Computed values

ZnInGaO4 (R3m, #160), point defect Ca_Zn, ordered host, defect in charge state 0 by HSE06 (remark: its small supercell probably lowers the symmetry) -> nearest-neighbor Ca–O distance 2.16 Å, radial force constant of the shortest Ca–O pair 7.0 eV/Å², 2nd to 4th shortest Ca–O interatomic distance 2.19 Å, Ca–O stretching force constant for the 2nd to 4th nearest O atoms 6.5 eV/Å², distance between Ca and its 5th closest O neighbour 2.43 Å, k_stretch(Ca–O) for the 5th nearest O 1.1 eV/Å²
monoclinic HfO2 (P21/c, #14), point defect Ca_Hf, in the q = -2 charge state by HSE06 -> nearest-neighbor Ca–O distance 2.18 Å, radial force constant of the shortest Ca–O pair 5.3 eV/Å², distance between Ca and its 2nd closest neighboring O atom 2.19 Å, Ca–O stretching force constant for the 2nd nearest O atom 4.9 eV/Å², distance between Ca and its 3rd closest O neighbor 2.25 Å, k_stretch(Ca–O) for the 3rd nearest O 3.8 eV/Å²